First-principles data

compound	symmetry	case	method	remark	result
BaIr	P63/mmc	-	HSE06	-	D(E) averaged from about 0.4 eV below to about 0.4 eV above E_F 1.011 states/eV per atom
BiFSe2Sr	P4/nmm	isolated sheet, layer count 2	PET-MAD-S 1.6+D3(BJ) (machine-learned potential)	-	cleaving energy 0.60 J/m^2
Ge2MgSrZn2 (11-20) surface	P-3m1	8.6 Å thick film	r2SCAN+SOC	doubtful: it includes the strain energy of another functional's geometry	surface energy σ 0.67 J/m^2
Zr3Ta2Ge3	P63/mcm	Mn substituting for Zr, 1 in 12	MACE-MPA-0 (machine-learned potential)	-	ΔE_sub 1.98 eV
BiBr3 (bismuth bromide)	R-3	-	r2SCAN+D3(BJ)	-	Voigt–Reuss–Hill shear modulus 5.70 GPa; isotropic Young's modulus in the Voigt–Reuss–Hill (VRH) scheme 14.56 GPa; elastic stiffness c11 22.58 GPa; elastic stiffness c12 9.84 GPa; elastic stiffness c13 4.77 GPa; elastic stiffness c33 16.75 GPa
CSi6	R3m	C-site Al (Al_C) (site 1 of 2), 1 out of 8	GFN1-xTB (tight binding)	-	D(E) averaged from about 0.4 eV below to about 0.4 eV above E_F 0.194 states/eV per atom
CaLa5Mg4	P4/mmm	-	PBEsol	-	V/N 31.4 Å^3/atom
CaPd2Sb	Pnma	Ca-site Ta (Ta_Ca), 1 out of 8	OFR2	-	D(E) averaged from about 0.4 eV below to about 0.4 eV above E_F 0.348 states/eV per atom
AuNSr	P4/nmm	-	HSE06	-	D(E) averaged from about 0.4 eV below to about 0.4 eV above E_F 0.223 states/eV per atom
Fe8Al	I4/mmm	neutral Al-on-Fe antisite (next to 2 Al and 12 Fe), 27-atom cell, Al-rich	HSE06	doubtful: it includes the strain energy of another functional's geometry	energy of formation -0.37 eV
LiVSe2	R3m	(11-20) surface, 16.8 Å film	PBEsol	-	computed direct band gap 0.320 eV
Fe2RhTi	-	(110) slab, around 8 Å in thickness	MS-B86bl	doubtful	net spin moment 1.15 μ_B/atom